Computed values

amorphous Al2O3 with an orthorhombic HfO2(100) overlayer, Hf atom (bonded to 7 O at 2.04 to 2.28 Å; 6.4 Å into the orthorhombic HfO2 from the interface) in a stack
functional: r²SCAN ΔSCF on HSE06 geometries
remark: atoms' shifts narrowly missed their lab check; one small model of the interface; the frozen core made Hf's shifts 21% too large in test molecules
core-level Hf 4f binding-energy shift (relative to the mean line inside the orthorhombic HfO2): 0.02 eV

amorphous oxide with a metal composition of In:Ga:Zn = 5:1:6, In atom (with a share of the trapped electrons; neighbours O at 2.11, 2.14, 2.22 and 2.28 Å; nearest metal In at 3.09 Å; 3.44 Å from the defect) at interstitial H (charge -1; as a hydroxyl; nearest metals In at 2.5 Å, In at 2.6 Å, Zn at 2.6 Å, Zn at 2.7 Å and In at 2.9 Å)
functional: r²SCAN ΔSCF
remark: not checked against measurements; a learned potential made the glass; it may ionize in a larger cell; metals trap two of the electrons, and in HSE06 such forms are almost never as stable as charge +1; includes a lasting rearrangement of the glass; without the cell's charged background, about 0.2 eV higher per unit of positive charge
core-level In 3d binding-energy shift (relative to its element's mean in the defect-free film): -0.19 eV

Mn at the Ir/SiO2 coincidence phase boundary, (111) plane of Ir against the O-terminated (0001) plane of α-quartz SiO2, 1 solute per 0.83 nm², 13:4 surface unit cell match, twist angle 13.9°, SiO2 strain -0.4% and -0.4%
functional: DFT (r2SCAN)
remark: not checked against measurements; an idealized interface, with no sites tried inside the SiO2; the partner has distorted; a lower, rearranged form isn't counted
segregation energy from a substitutional site in bulk Ir (negative if bound) (most stable site): -1.60 eV

SiOCH, modeled as methylated amorphous SiO2 with 2.8 Si-CH3 and 1.4 OH per nm², reaction O-H* + BCl3 → O-BCl2* + HCl, lateral cell area: 1.45 nm²
functional: rev-vdW-DF2//r²SCAN+rVV10
remark: r2SCAN+rVV10 missed its lab check on barriers; one patch of a glass that a learned potential made; the slab may have a lower form
activation barrier (from the adsorbed state): 0.51 eV
transition-state energy (relative to the separated reactants): 0.19 eV

bare Ru(0001), MoCl5 adsorbed on a full inhibitor layer of trimethoxy(propyl)silane (bound by Si(nPr)(OMe)3 → SiC6H15O3* + ½ H2; 1.9 per nm²), less one molecule per cell,, 1.57 nm² cell, gas at 10 Pa
functional: transition-state theory on optB88-vdW//r²SCAN+rVV10
remark: not checked against measurements; with estimated vibrations
log10 of the equilibrium fractional coverage by the intact molecule, ignoring reactions (400 °C): 0.0

aqueous cleavage of the Sb-O bond of Sb(OH)2-OSb(OH)2 (a cluster model of the native oxide of a III-V compound of Sb) by OH⁻, extra explicit waters: 3, etchant: 1 M, mechanism: associative
functional: B3LYP-D4/C-PCM
remark: this method missed its lab check
Gibbs energy rise at 25 °C (between the two points that set ωB97M-V's barrier): 26.8 kJ/mol

an isolated pair of neutral Ru and Pd atoms, lowest electronic state found
functional: scalar-relativistic r²SCAN
highest occupied orbital energy (0.8 Å apart): -4.08 eV
highest occupied orbital energy (0.9 Å apart): -4.33 eV
highest occupied orbital energy (1 Å apart): -4.28 eV
highest occupied orbital energy (1.1 Å apart): -4.41 eV
highest occupied orbital energy (1.2 Å apart): -4.19 eV
highest occupied orbital energy (1.3 Å apart): -3.88 eV

CuAu-ordered Ga0.5Al0.5As [P-4m2], substitutional chlorine impurity at the arsenic site (Cl_As), ordered alloy
functional: hybrid DFT (HSE06)
remark: a further charge may be stable
highest stable charge: 2 e
lowest stable charge: 0.00 e

bare Cu(110), inhibitor layer of (dimethylamino)trimethylsilane (bound by SiMe3(NMe2) → SiC5H14N* + ½ H2), 1.08 nm² cell
functional: r²SCAN+rVV10
remark: this method missed its lab check on layers' densities and losses
reaction energy per added molecule (from 0 to 0.9 per nm²): -1.01 eV
reaction energy per added molecule (from 0.9 to 1.9 per nm²): -0.83 eV
reaction energy per added molecule (from 1.9 to 2.8 per nm²): 0.73 eV

N2H4* + F* → NH2NH* + HF* on Mo(110) predosed to 7.1 F per nm², simulation cell of 1.12 nm² in the surface plane
functional: optB88-vdW//rev-vdW-DF2
remark: not checked against measurements; the layer rearranges into a higher form than its reference, and a lower one may exist; an adsorbed state may be short-lived
reaction energy (each species adsorbed separately): 0.55 eV

amorphous InGaZnO4 of low density (4.75 g/cm³), O atom (bonded to 3 In; 3.95 Å from the defect) at an O vacancy (charge 0; the missing O was bonded to 2 In and 1 Ga; nearest metals Ga at 1.9 Å, In at 1.9 Å, In at 2.4 Å, Zn at 3.3 Å and Zn at 3.4 Å)
functional: HSE06 on r²SCAN geometries
remark: such values missed their lab check; a learned potential made the glass; the structure isn't a minimum in HSE06
quadrupole coupling C_Q of ¹⁷O: 5.67 MHz

a free-standing (201) film of 5 cation layers cut from antipolar orthorhombic (Pbca) ZrO2, indexed on a 10.1 × 5.3 × 5.1 Å cell, bare
functional: r²SCAN+rVV10
remark: not checked against measurements; it may have no barrier to the lower form; only metastable
mean cation Bader charge in cation layer 1 (counted from the face with the higher vacuum level): 2.60 e
mean cation Bader charge in cation layer 2 (counted from the face with the higher vacuum level): 2.66 e
mean cation Bader charge in cation layer 3 (counted from the face with the higher vacuum level): 2.67 e
mean cation Bader charge in cation layer 4 (counted from the face with the higher vacuum level): 2.66 e
mean cation Bader charge in cation layer 5 (counted from the face with the higher vacuum level): 2.60 e